First-principles data

Formula; Symmetry; Case; Method; Remark; ΔE_sub [eV]
Al2GaInSb4; P1; Zn substituting for Al (Zn_Al) (site 2 of 2), 1 in 8; DFT-PBE; doubtful; 0.38